Calculations on an O atom (of a hydroxyl; neighbours In at 2.17 Å (which has 6 O), In at 2.17 Å (6 O); H at 0.973 Å; 0.97 Å from the defect) at interstitial H (charge +1; as a hydroxyl; nearest metals In at 2.4 Å, In at 2.6 Å, Ga at 2.9 Å, Ga at 3.0 Å and Zn at 3.2 Å) in reduced-density amorphous InGaZnO<sub>4</sub> (ρ = 5.24 g cm⁻³) with DFT (r2SCAN) (remark: not checked against measurements; a learned potential made the glass; without the cell's charged background, about 0.2 eV higher per unit of positive charge; with the core hole its sign may differ) yield an O 1s XPS binding energy shift (initial-state approximation) referenced to the mean of all O sites in the defect-free film of 0.88 eV and an initial-state chemical shift of the O 1s XPS binding energy from the same atom's defect-free value of 1.29 eV.